When an In atom (bonded to 5 O; to 6 O without the defect; 2.81 Å from the defect) at an O vacancy (charge 0; the missing O was bonded to 4 In; nearest metals In at 2.0 Å, In at 2.1 Å, In at 2.3 Å, In at 2.8 Å and In at 3.4 Å) in In2O3 in the amorphous phase is calculated with HSE06 on r2SCAN geometries (remark: such values missed their lab check, which had only other elements; a learned potential made the glass; the structure isn't a minimum in HSE06; it may ionize in a larger cell; the sign means little, as η is near 1), the ¹¹⁵In quadrupolar coupling constant C_Q is 55 MHz.